Calculated properties

- YZrCu₂Sn₂ [P6̄m2, No. 187]: r2SCAN (remark: without LO-TO splitting) highest zone-center phonon frequency 215 cm⁻¹
- GaAl₂As₃ [C222, No. 21]: GFN1-xTB (tight binding) bulk modulus 63 GPa
- HfZrW₂V₄Ge₄ [I4mm, No. 107]: HSE06 volume 15.3 Å³ per atom
- InGa₂PSb₂ [P3m1, No. 156], external pressure of 4 GPa: PBEsol theoretical band gap 0.00 eV